First-principles data

Pd₂₀AgAu₃ (No. 139) by PBEsol → density of states within about 0.4 eV of the Fermi energy 1.449 states/eV per atom
La2Ag3Al (Fmmm), +2.25% shear strain between [001] and [010] by HSE06 → density of states within about 0.4 eV of the Fermi energy 0.652 states/eV per atom
Nb₂Cu₃Al (No. 194) by vdW-DF2 → density of states within about 0.4 eV of the Fermi energy 1.143 states/eV per atom, largest local magnetic moment (spin contribution) 0.000 Bohr magnetons
HfCoGe (Pnma), +1% uniaxial strain along [010] by BEEF-vdW → density of states within about 0.4 eV of the Fermi energy 0.743 states/eV per atom, energy difference ΔE with respect to the unstrained lattice 0.803 meV per atom, longitudinal stress in uniaxial tension (+) or compression (−) 1.594 GPa
SrCa5Pt3Li3 (Cm), at 2 GPa by HSE06 (remark: doubtful: the average over energy may be far from the value at the Fermi level itself, and can even change the other way) → density of states within about 0.4 eV of the Fermi energy 0.454 states/eV per atom
Al2SbAs (P-6m2) by AM05 → density of states within about 0.4 eV of the Fermi energy 0.329 states/eV per atom
NaCa₃Ta₄N₈ (No. 166) by PBEsol → density of states within about 0.4 eV of the Fermi energy 0.287 states/eV per atom
CGe8Si3 (P3m1) by LDA → density of states within about 0.4 eV of the Fermi energy 0.106 states/eV per atom
NbGeC₂ (No. 156), cell parameters taken from NbSiC₂ by r²SCAN → density of states within about 0.4 eV of the Fermi energy 0.303 states/eV per atom
FeNi₉Zn₂ (No. 123), (001) biaxial strain, ε∥ = -3%, ε⊥ = 0 by GAM → density of states within about 0.4 eV of the Fermi energy 0.946 states/eV per atom, spin polarization around the Fermi energy -51.63 %, largest local magnetic moment (spin contribution) 2.896 Bohr magnetons
V₂Co₄PtGeSi₄ (No. 107) by SOGGA → density of states within about 0.4 eV of the Fermi energy 0.698 states/eV per atom, spin polarization around the Fermi energy 8.10 %, largest local magnetic moment (spin contribution) 0.445 Bohr magnetons
YSc₃Pd₈Cu₄ (No. 71), +1.5% [001] uniaxial strain by r²SCAN → density of states within about 0.4 eV of the Fermi energy 0.301 states/eV per atom, energy difference ΔE with respect to the unstrained lattice 1.254 meV per atom, longitudinal stress in uniaxial tension (+) or compression (−) 1.782 GPa
Ti₃VC₂P₂ (No. 164) by PBEsol → density of states within about 0.4 eV of the Fermi energy 0.440 states/eV per atom
Sb₄MnSe₈ (No. 166) by PBEsol+SOC → density of states within about 0.4 eV of the Fermi energy 0.395 states/eV per atom, largest local magnetic moment (spin contribution) 3.688 Bohr magnetons, largest single-atom μ_orb (magnitude) 0.032 Bohr magnetons
BaSr₂CaMg₄Co₄Sn₈ (No. 139) by HSE06 → density of states within about 0.4 eV of the Fermi energy 0.397 states/eV per atom
BaCaIr3Rh (R-3m) by BLYP → density of states within about 0.4 eV of the Fermi energy 1.096 states/eV per atom
silver aluminum disulfide (AgAlS₂) (No. 38) by WC → density of states within about 0.4 eV of the Fermi energy 0.118 states/eV per atom
Ti₂SnMoS₈ (No. 25) by r²SCAN+rVV10 → density of states within about 0.4 eV of the Fermi energy 0.451 states/eV per atom
V₇Ga₂O₆ (No. 12) by PBEsol → density of states within about 0.4 eV of the Fermi energy 0.668 states/eV per atom
Sr₂Ni₂SnSi₃ (No. 8), +1.5% [100] uniaxial strain by PBEsol → density of states within about 0.4 eV of the Fermi energy 0.457 states/eV per atom, energy difference ΔE with respect to the unstrained lattice 1.244 meV per atom, longitudinal stress in uniaxial tension (+) or compression (−) 1.301 GPa
Ta₅Zn₃ (No. 140) by r²SCAN (remark: doubtful: the average over energy may be far from the value at the Fermi level itself, and can even change the other way) → density of states within about 0.4 eV of the Fermi energy 0.661 states/eV per atom
YMn3Al9 (C2/m) by HSE06 → density of states within about 0.4 eV of the Fermi energy 0.295 states/eV per atom
NbSTe (No. 8) by r²SCAN (remark: doubtful: the average over energy may be far from the value at the Fermi level itself, and can even change the other way) → density of states within about 0.4 eV of the Fermi energy 0.627 states/eV per atom
HfZrB (No. 11), P21/m ordering, 54% unlike pairs by r²SCAN → density of states within about 0.4 eV of the Fermi energy 0.568 states/eV per atom, energy relative to the P2/m ordering 2.486 meV per atom
BaFeCoP₂ (No. 119) by r²SCAN+rVV10 → density of states within about 0.4 eV of the Fermi energy 0.467 states/eV per atom
Mg₂VSb₃ (No. 36), cell parameters taken from Mg₂PSb₃ by SCAN → density of states within about 0.4 eV of the Fermi energy 0.589 states/eV per atom, spin polarization around the Fermi energy 4.37 %, largest local magnetic moment (spin contribution) 2.371 Bohr magnetons
Zr₂WTiTe₈ (No. 12), biaxially strained by -3% in the (100) plane by LDA → density of states within about 0.4 eV of the Fermi energy 0.568 states/eV per atom
Cd₅HgO₆ (No. 12) by optB88-vdW → density of states within about 0.4 eV of the Fermi energy 0.295 states/eV per atom
TaMo₁₅ (No. 221), (001) biaxial strain, ε∥ = +1.5%, ε⊥ = 0 by HSE12 → density of states within about 0.4 eV of the Fermi energy 0.400 states/eV per atom, direction-averaged in-plane stress σip (positive for tension) 9.719 GPa
NbZr₃Se₆Te₂ (No. 156) by r²SCAN+D3(BJ) → density of states within about 0.4 eV of the Fermi energy 0.432 states/eV per atom
Ta5Ga6 (Cmmm) by PBEsol → density of states within about 0.4 eV of the Fermi energy 0.445 states/eV per atom
BaSrAg₂PSb (No. 44) by optPBE-vdW → density of states within about 0.4 eV of the Fermi energy 0.143 states/eV per atom